Simulation summary

| crystal | space group | case | method | remark | result |
|---|---|---|---|---|---|
| A15 V₃Pd | - | - | WC | - | density of states N(E) averaged over approximately EF ± 0.2 eV 1.621 states/eV per atom |
| Zn₄N | Pm-3m | - | PBEsol | - | density of states N(E) averaged over approximately EF ± 0.2 eV 0.331 states/eV per atom |
| ScAuHg | P4/mmm | cell parameters taken from ScAuAg | WC | - | density of states N(E) averaged over approximately EF ± 0.2 eV 0.461 states/eV per atom |
| La₆Co₂Pd | P-31m | - | HSE06 | - | density of states N(E) averaged over approximately EF ± 0.2 eV 0.722 states/eV per atom |
| TaMo₂Se₆ | Cm | (001) biaxial strain, ε = -1.6% | rev-vdW-DF2 | - | density of states N(E) averaged over approximately EF ± 0.2 eV 0.452 states/eV per atom; strain energy Es 7.113 meV/atom; mean in-plane stress (negative in compression) -3.394 GPa |
| Fe₃Co₃Ni₂ | Immm | - | TASK | - | density of states N(E) averaged over approximately EF ± 0.2 eV 0.454 states/eV per atom; spin polarization ratio near the Fermi energy -47.31 %; maximum spin magnetic moment on a single atom 3.069 μ_B |
| Pt₆Cu₂Zn | Fmmm | - | HSE06 | - | density of states N(E) averaged over approximately EF ± 0.2 eV 0.499 states/eV per atom |
| Cu₂AgSb | P4/mmm | - | r2SCAN | - | density of states N(E) averaged over approximately EF ± 0.2 eV 0.285 states/eV per atom; GH 26.16 GPa; aggregate Young's modulus Y (VRH) 72.57 GPa; C11 155.1 GPa; C12 85.20 GPa; C13 87.00 GPa |
| W₂CoAg | Pmm2 | - | vdW-DF | - | density of states N(E) averaged over approximately EF ± 0.2 eV 0.836 states/eV per atom; mean carrier speed at the Fermi energy 3.264 10⁵ m/s |
| Co₂Ga₂Sn | P-3m1 | - | HSE06 | - | density of states N(E) averaged over approximately EF ± 0.2 eV 0.453 states/eV per atom; GH 63.58 GPa; aggregate Young's modulus Y (VRH) 166.9 GPa; C11 238.4 GPa; C12 106.4 GPa; C13 87.09 GPa |
| SrInB₂O₆ | R-3 | - | AM05 | - | density of states N(E) averaged over approximately EF ± 0.2 eV 0.571 states/eV per atom |
| Zr₄HfSiN₂ | P-6m2 | - | r2SCAN+SOC | - | density of states N(E) averaged over approximately EF ± 0.2 eV 0.564 states/eV per atom |
| TiTaNiSi5 | P4/mmm | - | vdW-DF | - | density of states N(E) averaged over approximately EF ± 0.2 eV 0.594 states/eV per atom |
| Sc₃CuPt | P2/m | - | HSE06 | - | density of states N(E) averaged over approximately EF ± 0.2 eV 0.534 states/eV per atom |
| VHf₂SeS₅ | Cm | under 2 GPa | PBEsol | - | density of states N(E) averaged over approximately EF ± 0.2 eV 0.470 states/eV per atom; spin polarization ratio near the Fermi energy 91.99 %; maximum spin magnetic moment on a single atom 1.408 μ_B |
| Cd4HgO5 | C2/m | +3.6% biaxial strain in the (001) plane | OFR2 | doubtful: the average over energy may be far from the value at the Fermi level itself, and can even change the other way | density of states N(E) averaged over approximately EF ± 0.2 eV 0.204 states/eV per atom |
| Ge₃Si₂C | P3m1 | +3% [11-20]/[0001] shear strain | GFN1-xTB (tight binding) | - | density of states N(E) averaged over approximately EF ± 0.2 eV 0.064 states/eV per atom; strain energy Es 1.385 meV/atom; shearing stress 0.785 GPa |
| MoPt₂ | Immm | under 8 GPa | PBEsol | - | density of states N(E) averaged over approximately EF ± 0.2 eV 0.581 states/eV per atom; mean carrier speed at the Fermi energy 5.583 10⁵ m/s |
| YCr₂Si₂ | I4/mmm | (001) biaxial strain, ε = -1% | PBEsol | - | density of states N(E) averaged over approximately EF ± 0.2 eV 0.440 states/eV per atom; maximum spin magnetic moment on a single atom 1.776 μ_B; strain energy Es 2.354 meV/atom; mean in-plane stress (negative in compression) -2.337 GPa |
| CdAg₃ | Cmcm | - | SOGGA | - | density of states N(E) averaged over approximately EF ± 0.2 eV 0.220 states/eV per atom; energy difference ΔE with respect to the Pm-3m phase 12.49 meV/atom |
| Pt₂CuAl₄ | I4/mmm | - | r2SCAN | - | density of states N(E) averaged over approximately EF ± 0.2 eV 0.295 states/eV per atom; GH 65.95 GPa; aggregate Young's modulus Y (VRH) 170.0 GPa; C11 253.3 GPa; C13 94.74 GPa; C33 213.9 GPa |
| NbMn₂Fe | P4/mmm | cell parameters taken from NbRu₂Fe | WC | - | density of states N(E) averaged over approximately EF ± 0.2 eV 1.412 states/eV per atom; mean carrier speed at the Fermi energy 2.372 10⁵ m/s; spin polarization ratio near the Fermi energy 19.57 %; maximum spin magnetic moment on a single atom 2.248 μ_B |
| Fe₃Co₂Pd | P-3m1 | - | PBEsol | - | density of states N(E) averaged over approximately EF ± 0.2 eV 1.059 states/eV per atom; spin polarization ratio near the Fermi energy -75.05 %; maximum spin magnetic moment on a single atom 2.746 μ_B |
| Zr2VS2Se4 | P3m1 | - | rVV10 | - | density of states N(E) averaged over approximately EF ± 0.2 eV 0.327 states/eV per atom; spin polarization ratio near the Fermi energy 65.22 %; GH 21.46 GPa; aggregate Young's modulus Y (VRH) 54.05 GPa; C11 102.9 GPa; C12 30.63 GPa |
| Ca2YSe3 | P-3m1 | on the lattice of Ca2YS3 | r2SCAN+D3(BJ)-ATM | - | density of states N(E) averaged over approximately EF ± 0.2 eV 0.200 states/eV per atom |
| NiPtAl₂ | P4/mmm | cell parameters taken from RhPtAl₂ | vdW-DF2 | - | density of states N(E) averaged over approximately EF ± 0.2 eV 0.503 states/eV per atom; mean carrier speed at the Fermi energy 5.991 10⁵ m/s; maximum spin magnetic moment on a single atom 0.000 μ_B |
| TaIrCoZn | F-43m | - | PBEsol+SOC | - | density of states N(E) averaged over approximately EF ± 0.2 eV 0.473 states/eV per atom; maximum spin magnetic moment on a single atom 0.873 μ_B; highest atom-resolved orbital moment mL in absolute value 0.025 μ_B |
| MoRh₆Ga | P4/mmm | +2.4% [100] uniaxial strain | BEEF-vdW | - | density of states N(E) averaged over approximately EF ± 0.2 eV 0.692 states/eV per atom |
| ZrVS3Se | Pm | -0.75% uniaxial strain along [010] | MS-B86bl | - | density of states N(E) averaged over approximately EF ± 0.2 eV 0.315 states/eV per atom; spin polarization ratio near the Fermi energy 75.88 %; maximum spin magnetic moment on a single atom 1.307 μ_B |
| Ti₄CuNi | P4/mmm | under 8 GPa | rVV10 | - | density of states N(E) averaged over approximately EF ± 0.2 eV 0.598 states/eV per atom |
| Mg₄Sc₅Ni | P4/mmm | +1% [001] uniaxial strain | r2SCAN | - | density of states N(E) averaged over approximately EF ± 0.2 eV 0.845 states/eV per atom; strain energy Es 0.263 meV/atom; uniaxial tensile stress (negative in compression) 0.399 GPa |
| YAu₂GaAl | P4/nmm | - | MS-B86bl | - | density of states N(E) averaged over approximately EF ± 0.2 eV 0.455 states/eV per atom |